Computed values

[DFT (PBE)] YPtSb (No. 216): Hill-averaged shear modulus G_H = 47.46 GPa, E_VRH = 122.6 GPa, elastic constant C11 = 159.5 GPa, elastic constant C12 = 67.42 GPa, elastic constant C44 = 48.44 GPa, Poisson's ratio (Voigt–Reuss–Hill average) = 0.292